{"compound": "Pt(111)/w-Al0.67Sc0.33N(0001)/Pt(111) capacitor in short circuit", "system": "8 cation planes thick, ordered alloy with zigzag chains of the rarer cation, fcc Pt strained to fit the film, single domain, with 1/3 F added for each outermost cation at its top interface, polarized away from the top interface", "method": "spin-polarized r2SCAN+rVV10 on geometries relaxed without spin", "remark": "the same calculation in HSE06 missed its lab check; an interface reacted", "electron barrier (interface that the polarization points away from) [eV]": 2.06, "electron barrier (interface that the polarization points toward) [eV]": 2.20, "hole barrier (interface that the polarization points away from) [eV]": 1.29, "hole barrier (interface that the polarization points toward) [eV]": 1.15}